DFT results

Formula, Space group, System, Theory, Remark, Result
the gas-phase ion-pair formation e⁻ + Si(CH2Ph)(OMe)3 → Si(OMe)3⁺ + CH2Ph⁻ + e⁻, -, -, B2GP-PLYP-D3(BJ)//ωB97X-D3(BJ), not checked against measurements, thermodynamic threshold (T = 0 K) 8.74 eV
fcc Ir, Fm-3m, "N migration by the interstitial mechanism, path: the lowest for long-range travel", GGA-PBEsol, this method missed its lab check, energy barrier to migration with the cell volume changed hydrostatically by -1.5% 2.140 eV; energy barrier to migration with the cell volume changed hydrostatically by +1.5% 2.104 eV; lowest migration barrier over all orientations under -2% biaxial strain in the (111) plane 1.992 eV; lowest migration barrier over all orientations under +2% biaxial strain in the (111) plane 1.845 eV; minimum hopping barrier among orientations at ε = +1% under uniaxial stress σ ∥ [100] 2.079 eV
the gas-phase dissociative ionization e⁻ + IrCl(NH2) → Ir(NH2) + Cl⁺ + 2 e⁻, -, -, ωB97M-V//ωB97X-D3(BJ), not checked against measurements; a ground state's spin is unsure, thermodynamic threshold (T = 0 K) 16.85 eV
amorphous WO3 with 4.1 OH per nm² (a model of tungsten's native oxide), -, "MoCl5 adsorbed on a full inhibitor layer of butylphosphonic acid (bound by BuPO3H2 + OH* → PC4H10O3* + H2O; 1.4 per nm²), less one molecule per cell,, 1.46 nm² cell", optB88-vdW//r2SCAN+rVV10, not checked against measurements; one patch of a glass that a learned potential made, E_ads of the molecule (negative = bound) -1.02 eV
wurtzite-type GaN with calcium substituted on 12.5% and hafnium on 12.5% of the cation sites, -, "zero stress, one Ga36Ca6Hf6N48 SQS supercell, best unconstrained minimum-energy path found for switching 48 f.u.", GGA-PBEsol, not checked against measurements, energy barrier for polarization reversal 69.1 meV per formula unit
a-Al2O3 with a surface OH coverage of 7.2 per nm², -, "reaction OH* + PhPO3H2 → C6H6O3P* + H2O (PhPO3H2 = phenylphosphonic acid), 1.11 nm² supercell", optB88-vdW//r2SCAN+rVV10, r2SCAN+rVV10 missed its lab check on barriers; one patch of a glass that a learned potential made; the slab has a lower form, apparent activation energy relative to the separated reactants -2.02 eV
Pd3Si-terminated Fe2P-type Pd2Si(0001) / 7.4 Cl atoms per nm² / Pd3Si2-terminated Fe2P-type Pd2Si(0001) junction, -, "from bottom to top, no twist between close-packed directions, aligned leads", r²SCAN, this method missed its lab check; an idealized interface; the parted faces rebuild, lowest work of separation over all cuts 0.57 J/m^2
"Ge(111), with one Br on each top Ge atom", -, "etch step (*Ge)3GeBr + HBr(g) → (*Ge)2GeBr2 + *GeH (HBr breaking the Ge-Ge back bond), 1.25 nm² cell", rev-vdW-DF2//r2SCAN+rVV10, not checked against measurements, initial-state adsorption energy E_ad (negative for binding) -0.19 eV; ΔE_rxn from isolated reactants to product 1.84 eV
tetragonal HfO2 in P42/nmc with Y at 12.5% and Ce at 6.25% of the cation sites and O vacancies at 3.12% of the O sites for charge neutrality, -, "stress-free, Hf26Y4Ce2O62 SQS supercell, one configuration", HSE06 on r2SCAN+rVV10 geometries, "not checked against measurements; the tetragonal cell is distorted, and is tetragonal only on average", calculated E_gap (counting any defect levels) 3.6 eV
amorphous InGaZnO4, -, "96 O atoms, defect-free quenched configuration #1", r²SCAN, not checked against measurements; a learned potential made the glass, "initial-state contribution to the oxygen 1s binding-energy shift, averaged over the 8 sites bonded to 2 gallium and 1 zinc atoms and referenced to the average of all oxygen sites 0.06 eV; initial-state contribution to the oxygen 1s binding-energy shift, averaged over the 4 sites bonded to 1 gallium and 2 zinc atoms and referenced to the average of all oxygen sites -0.31 eV; initial-state contribution to the oxygen 1s binding-energy shift, averaged over the 9 sites bonded to 2 indium and 1 gallium atoms and referenced to the average of all oxygen sites -0.07 eV; average initial-state O 1s binding energy shift of the 14 atoms coordinated by 2 In, 1 Ga and 1 Zn relative to the overall O average 0.20 eV; initial-state contribution to the oxygen 1s binding-energy shift, averaged over the 5 sites bonded to 2 indium and 1 zinc atoms and referenced to the average of all oxygen sites -0.51 eV; initial-state contribution to the oxygen 1s binding-energy shift, averaged over the 4 sites bonded to 2 indium and 2 zinc atoms and referenced to the average of all oxygen sites -0.17 eV"
amorphous In-Ga-Zn oxide (In:Ga:Zn = 1:3:6), -, "O atom (bonded to 2 Ga and 2 Zn; 2.56 Å from the defect) at interstitial H (charge -1; as H on metal; nearest metals Zn at 1.7 Å, Zn at 1.7 Å, Ga at 2.6 Å, Zn at 2.7 Å and Ga at 3.0 Å)", r²SCAN, "not checked against measurements; a learned potential made the glass; usually not the lowest form at this charge; without the cell's charged background, about 0.2 eV higher per unit of positive charge; with the core hole its sign may differ", initial-state contribution to the O 1s binding energy shift from the average over O atoms in the defect-free film 0.39 eV; initial-state O 1s core-level shift (CLS) from the same atom's binding energy in the pristine structure -0.10 eV
gaseous InHEt, -, name: ethylhydridoindium, binary-encounter-Bethe (BEB) theory on Hartree-Fock orbitals with an ωB97M-V threshold, not checked against measurements, electron-impact TICS at 50 eV 10.2 Å²; electron-impact TICS at 70 eV 10.6 Å²; electron-impact TICS at 100 eV 10.2 Å²; electron-impact TICS at 200 eV 8.08 Å²; electron-impact TICS at 500 eV 4.83 Å²; electron-impact TICS at 1000 eV 2.97 Å²